hydroxylated monoclinic ZrO2(-111), with 4.5 bridging OH per nm², tricarbonyl(trimethylenemethane)ruthenium adsorbed on a full inhibitor layer of butylphosphonic acid (bound by BuPO3H2 + OH* → PC4H10O3* + H2O; 4.5 per nm²), 1.33 nm² cell; ωB97M-V//r²SCAN+rVV10 (remark: not checked against measurements; the reference layer relaxed to a lower form); adsorption energy for molecular (undissociated) adsorption, negative if favorable -0.70 eV
SrZnSb2 (Pnma), r2SCAN-relaxed structure, b < c < a; HSE06 + Boltzmann transport with a constant mean free path (remark: not checked against measurements; without dispersion, so weakly bound layers or chains may lie too far apart; its Fermi surface is small, so slight doping could change this greatly); transverse Lorentz-force magnetoresistance Δρ/ρ (mean over three axes, B × MFP = 100 T nm) 6.9 %; transverse Lorentz-force magnetoresistance Δρ/ρ (mean over three axes, B × MFP = 1000 T nm) 200 %; longitudinal Lorentz-force magnetoresistance Δρ/ρ_0 (three-axis mean, B × mean free path = 100 T nm) 0.57 %; longitudinal Lorentz-force magnetoresistance Δρ/ρ_0 (three-axis mean, B × mean free path = 1000 T nm) 6.0 %
baddeleyite-type hafnium(IV) oxide, Sn dopant on a Hf site next to a Si dopant on a Hf site (Sn_Hf–Si_Hf), charge state -2, C1 symmetry; PBEsol at r²SCAN's lattice (remark: the structure may be metastable in r2SCAN); mean Si–O distance (defect Si to 3 O neighbours) 1.663 Å
TiN(111) capped by 1 ML O in the next-layer N positions, with one in three O bearing H, reaction O-H* + WF6 → O-WF5* + HF, in-plane cell area 0.93 nm², pressure of the gas 10 Pa; transition-state theory on optB88-vdW//r²SCAN+rVV10 (remark: r2SCAN+rVV10 missed its lab check on sticking probabilities; crowded by its periodic images; the adsorbed molecule is an ion); Arrhenius activation energy of the surface reaction starting from the adsorbed state at 250 °C 0.72 eV; log10 of the surface reaction rate constant relative to the adsorbed state, k in s⁻¹, T = 250 °C 4.6
aluminium antimonide (AlSb), Sn dopant on an Al site (Sn_Al); HSE06 (remark: a lower state may be missing; a charge may not be stable; this method missed its lab check on levels); luminescence band width at 300 K for capture of a hole by the defect with charge 0 0.22 eV
splitting of CH3NH* into co-products CH3* and NH* on the (111) face of molybdenum; rev-vdW-DF2 (remark: this method missed its lab check); forward barrier E_a,fwd, referenced to the adsorbed reactant 1.55 eV
oxygen interstitial (O_i) in a-In-Ga-Zn-O with In:Ga:Zn = 3:2:1, peroxide site, bond lengths at q = 0: O–In 2.10 and 2.12 Å on one end, O–Zn 2.18 Å and O–In 2.21 Å on the other; HSE06 (remark: a learned potential made the glass; not checked against measurements, and a related check on crystals missed; a single hole may be bound too weakly; one site in one model; a lower form of another sort isn't counted); effective U of the defect -0.88 eV
3C-SiC:Sn (F-43m, [Sn] = 1.8×10²¹ cm⁻³, 3.7% of C sites), periodic dopants in charge state q = 0, undoped lattice parameters from r2SCAN, w/o SOC; r2SCAN (remark: not checked against measurements; the valence band edge is ill-defined); calculated mean energy of the Sn p level in the gap (above the valence band edge) 0.81 eV; calculated bottom of the Sn p level in the gap (above the valence band edge) -0.18 eV; calculated top of the Sn p level in the gap (above the valence band edge) 1.46 eV; occupancy of the Sn p level in the band gap 100 %; share on Sn of the Sn p level in the gap 34 %
protonolysis reaction WF6(g) + H2O2(g) → W(OOH)F5(g) + HF(g); CCSD(T)//ωB97X-D3(BJ) (remark: the same calculation in ωB97M-V missed its lab check on activation energies; its basis overbinds saddles with such heavy atoms, so the barrier is probably too low); enthalpy of the singlet transition state relative to the separated reactants at 298 K 72.2 kJ/mol
amorphous multicomponent oxide with In, Ga and Zn cations in a mole ratio of 2:2:1, Ga atom (bonded to 4 O; 2.86 Å from the defect) at interstitial H (charge +1; as a hydroxyl; nearest metals Zn at 2.3 Å, Zn at 2.5 Å, In at 2.7 Å, Ga at 2.9 Å and Ga at 3.0 Å); r2SCAN (remark: such values missed their lab check; a learned potential made the glass; includes a lasting rearrangement of the glass); ⁷¹Ga NMR quadrupolar coupling parameter C_Q 21.4 MHz; quadrupole asymmetry parameter η 0.29
germanium dangling bond back-bonded to three oxygen atoms near the interface of GeO2 with Ge(001), 3.7 Å into the amorphous GeO2 from interface 2, total charge +1, reaction: Ge-H + H on an anion → bare Ge + H2; r2SCAN (remark: one path at one site in one model; the end is hardly a minimum; not checked against measurements); ΔE of the final state (reference: dangling bond alone at q = 0, free H2, one hole at the Ge VBM) 0.53 eV
NH3-assisted water attack on Si(SiH3)3–Cl (molecular model of halogen-etched silicon) with Si–Cl bond rupture in aqueous solution, 3 additional explicit H₂O, etchant at 1 mol L⁻¹, associative reaction path; ωB97M-V/SMD//B3LYP-D4 (remark: this method missed its lab check; rough, as its top isn't a saddle); electronic part (gas phase) of the Gibbs activation barrier at 25 °C -39.9 kJ/mol; solvation part of ΔG_act (continuum model, T = 25 °C) 9.5 kJ/mol; zero-point energy contribution to the Gibbs free energy of activation at 25 °C 6.3 kJ/mol; thermal enthalpy term ΔH‡_therm of the Gibbs energy of activation at 25 °C 1.1 kJ/mol; ΔG‡ − ΔH‡ at 25 °C (entropic term, −TΔS‡) 52.4 kJ/mol
gas-phase dissociative ionization e⁻ + FeCpH(CO)2 → FeH(CO)2⁺ + Cp + 2 e⁻; B2GP-PLYP-D3(BJ)//ωB97X-D3(BJ) (remark: not checked against measurements; a ground state's spin is unsure; spin-contaminated; a structure keeps a stray imaginary mode); reaction threshold energy from thermochemistry at 0 K 12.62 eV
isolated neutral Si–Pd atom pair, lowest electronic state found, head-on collision, vs. center-of-mass energy; scalar-relativistic MP2 (remark: not checked against measurements); apsis of the collision at 1 eV 1.602 Å; apsis of the collision at 3 eV 1.543 Å; apsis of the collision at 10 eV 1.412 Å; apsis of the collision at 30 eV 1.230 Å; apsis of the collision at 100 eV 0.996 Å; apsis of the collision at 1000 eV 0.531 Å
ZrNi2Si2 (I4/mmm), J ∥ [100] on (001), single crystal, Fuchs-Sondheimer-type diffuse surfaces with p = 0; r²SCAN + a Boltzmann size-effect model (remark: not checked against measurements; its bulk resistivity comes from a calculation that missed its lab check); ρ_film (5 nm, 295 K) 28.2 μΩ·cm; ρ_film (10 nm, 295 K) 22.6 μΩ·cm; ρ_film (20 nm, 295 K) 19.2 μΩ·cm
otherwise H-covered Si(001)-2×1, band of the symmetric B-H stretch of BH2 bonded to Ge and Si (one mode per cell) at the reacting site after the step BH3(g) → BH2* + H* (at the two atoms of one dimer (bare Si and bare Ge)), 2.4 nm² cell; PBEsol (remark: not checked against measurements; the product may have lower forms; rough, from few k-points); IR band intensity per simulation cell (sum over both field directions parallel to the surface) 3.4 km/mol
gas-phase reaction Zn(OMe)2 + H2O → Zn(OH)(OMe) + MeOH; r²SCAN-D4//PBE0-D3(BJ) (remark: not checked against measurements); 298 K reaction enthalpy -6.6 kJ/mol
splitting of Ir(CH2CHCH2)(CH2CCH2)* into co-products Ir(CH2CHCH2)* and CH2CCH2* on the (211) face of iridium; r²SCAN+rVV10//rev-vdW-DF2 (remark: this method puts whole depositions too far uphill); reaction energy at infinite separation of the adsorbed species -0.16 eV
the gas-phase dissociative ionization e⁻ + MoCp(allyl)(CO)2 → MoCp(allyl)(CO)⁺ + CO + 2 e⁻; B2GP-PLYP-D3(BJ)//ωB97X-D3(BJ) (remark: not checked against measurements); reaction threshold energy from thermochemistry at 0 K 8.64 eV
bare, unpassivated amorphous InGaZnO4, O atom (bonded to C, and to Zn of the surface) of intact adsorbed dicobalt hexacarbonyl tert-butylacetylene, coverage = 0.86/nm2; r²SCAN ΔSCF on r²SCAN+rVV10 geometries (remark: not checked against measurements; one small patch, and a learned potential made the glass); core-level O 1s binding-energy shift (relative to O bonded to C in gaseous CCTBA) 0.09 eV; initial-state part of the O 1s shift (relative to O bonded to C in gaseous CCTBA) 1.22 eV; final-state (screening) part of the O 1s shift (relative to O bonded to C in gaseous CCTBA) -1.13 eV
Au adatom on free-standing graphene with a hexavacancy (one six-membered ring missing) whose 6 rim atoms are replaced by O; RPBE on r²SCAN+rVV10 geometries (remark: the same calculation in r2SCAN+rVV10 missed its lab check); E_sheet + E_free atom − E_sheet+atom at the most stable site 0.00 eV; most favorable site energy, adatom on the perfect sheet as reference -0.21 eV
amorphous multicomponent oxide with In, Ga and Zn cations in a mole ratio of 2:1:3, O atom (bonded to 1 In, 2 Ga and 1 Zn; 2.85 Å from the defect) at an O vacancy holding one H (charge -1; as H on metal; the missing O was bonded to 2 In and 1 Zn; nearest metals Zn at 1.8 Å, In at 2.1 Å, In at 2.3 Å, In at 3.3 Å and In at 3.4 Å); r2SCAN (remark: such values missed their lab check; a learned potential made the glass; metals trap two of the electrons, and in HSE06 such forms are almost never as stable as charge +1; includes a lasting rearrangement of the glass); electric quadrupole coupling constant C_Q of the O-17 nucleus 3.90 MHz; quadrupole asymmetry parameter η 0.60
acetylacetone (enol) adsorbed on bare Cu(111), coverage 1.14 per nm², intact; r²SCAN+rVV10 (remark: this method missed its lab check); adsorption energy (negative if bound) -0.81 eV
Si2N2O (Cmc21), C on N's site, charge 0, spin 1/2, about C1 symmetry, nucleus: Si with 1 O at 1.63 Å, 2 N at 1.72 to 1.73 Å and 1 C at 1.80 Å, 1.8 Å from the atom with the most spin, mean of 2 alike; DD-PBE0 on HSE06 geometries (remark: the isotropic part lacks core polarization); isotropic hyperfine interaction with the ²⁹Si nucleus 38.3 MHz; silicon-29 dipolar hyperfine coupling constant (A∥ − A_iso)/2 -1.16 MHz